With DD-PBE0 on HSE06 geometries, we obtain for Vac_C-Ge_C in cubic diamond (carbon) (charge 0, spin 1, about D3d symmetry, nucleus: C with 4 C at 1.53 to 1.56 Å, 1.53 Å from the atom with the most spin, mean of 6 alike) a ¹³C isotropic hyperfine parameter a_iso of -4.08 MHz, a ¹³C anisotropic hyperfine parameter b (A∥ = a + 2b) of 0.46 MHz and a spin density integrated over the atom's Voronoi cell of -0.001 electrons. Calculations on Si_C-As_Si in 4H-silicon carbide [P63mc, hexagonal] (4H polytype, charge 0, spin 1/2, on the hexagonal site of C and the quasi-cubic site of Si, about Cs symmetry, nucleus: C with 3 Si at 1.87 to 1.88 Å and 1 As at 1.97 Å, 1.97 Å from the atom with the most spin, mean of 2 alike) with r²SCAN on HSE06 geometries (remark: this charge is never the stable one; in a test radical the isotropic part was over 25% off the all-electron value) yield a ¹³C isotropic hyperfine parameter a_iso of 81.9 MHz and a ¹³C anisotropic hyperfine parameter b (A∥ = a + 2b) of 9.90 MHz.